Simulation summary

With revPBE, we obtain for VW (Cmmm) (biaxially strained by -2% in the (001) plane) a cell volume per atom of 14.8 Å3/atom.

With PET-MAD-S 1.6 (machine-learned potential), we obtain for ScAlN2 (R3m) a cell volume per atom of 12.4 Å3/atom.